| crystal | symmetry | system | functional | remark | result |
|---|---|---|---|---|---|
| Al vacancy on Al/Au-terminated fluorite AuAl2(110) | - | unreconstructed surface | r2SCAN + transition-state theory with r2SCAN vibrations | this method missed its lab check on pure metals' adatoms; this ideal face wouldn't be stable in equilibrium | log10 of the defect diffusion coefficient in cm²/s at 300 °C perpendicular to [-110] -6.0; log10 of the surface mass-transport diffusivity δD (cm³/s) at 100 °C across [-110], stoichiometric crystal -25.3; log10 of the surface mass-transport diffusivity δD (cm³/s) at 300 °C across [-110], stoichiometric crystal -20.1; log10 of the surface mass-transport diffusivity δD (cm³/s) at 400 °C across [-110], stoichiometric crystal -18.7 |
| clean Ru(0001) | - | reaction [C2H5O]* + Ru(chd)(CO)3 → [C2H5O]Ru(chd)(CO)2* + CO (Ru(chd)(CO)3 = tricarbonyl(1,3-cyclohexadiene)ruthenium) at a full inhibitor layer of ethanol (bound by EtOH → C2H5O* + ½ H2; 5.7 per nm²), A = 1.57 nm² per cell | r2SCAN+rVV10 | not checked against measurements; the top may be a constrained point on the way into the layer | apparent barrier (transition state vs. separated reactants) 1.71 eV |
| a-InGaZnO<sub>4</sub> cooled at a rate of 3 × 10¹² K/s | - | Ga atom (neighbours O at 1.82, 1.83, 1.84 and 1.86 Å; nearest metal Ga at 3.04 Å; 2.51 Å from the defect) at interstitial H (charge 0; as H on metal; nearest metals Zn at 1.7 Å, In at 2.4 Å, Ga at 2.5 Å, Ga at 2.6 Å and In at 3.0 Å) | r2SCAN meta-GGA | a learned potential made the glass; this method's Ga and In couplings were 30 to 70% too small in two measured radicals; the isotropic part lacks core polarization; this form is never the stable one in HSE06 | isotropic hyperfine parameter for ⁶⁹Ga -22.8 MHz; principal ⁶⁹Ga hyperfine coupling constant of smallest magnitude -22.5 MHz; gallium-69 principal hyperfine parameter A of intermediate magnitude -22.8 MHz; ⁶⁹Ga hyperfine tensor eigenvalue of greatest magnitude -22.9 MHz |
| a-SiO<sub>2</sub> slab with 4.1 surface OH per nm² | - | trimethylaluminium adsorbed, A = 1.45 nm², P = 10 Pa | transition-state theory on HSE06-D3(BJ)//r2SCAN+rVV10 | not checked against measurements; one patch of a glass that a learned potential made; the slab has a lower form | log10 of the equilibrium fractional coverage of the molecular (non-dissociated) precursor state at 250 °C, ignoring its reactions -4.1 |
| 6-cation-layer free-standing (10-10) slab of hexagonal wurtzite GaN (P63mc) | - | cell: 2×1, cell area: 33 Å², H<sub>2</sub>O uptake: 1 per face per cell | one-shot HSE06 on r2SCAN+rVV10 orbitals and geometries | the same calculation in r2SCAN+rVV10 missed its lab check | E<sub>surf</sub> (mean of both faces, relative to the crystal and free H2O at 0 K) 0.65 J/m^2; integral adsorption energy per H<sub>2</sub>O, starting from the uncovered film (negative for exothermic uptake) -2.352 eV |
| antipolar orthorhombic (Pbca) Hf<sub>0.5</sub>Zr<sub>0.5</sub>O<sub>2</sub> doped with 3.12 cat.% Pb, charge-compensated by oxygen vacancies on 1.56% of the O sites | - | fully relaxed, single Zr<sub>16</sub>Hf<sub>15</sub>PbO<sub>63</sub> SQS | HSE06 on r2SCAN+rVV10 geometries | not checked against measurements | calculated energy gap (counting any defect levels) 4.31 eV |
| surface reaction MoH<sub>2</sub>* + H* → MoH* + H<sub>2</sub>* on the Si-terminated Mo<sub>3</sub>Si(110) surface | - | - | RPBE//rev-vdW-DF2 | this method puts whole depositions too far uphill | reaction energy at infinite separation of the adsorbed species -0.06 eV |
| Nb | Im-3m | - | r2SCAN meta-GGA | not checked against measurements | bulk Sharvin conductance per unit area in the [110] direction at 300 K 1.85 ×10¹⁵ S/m² |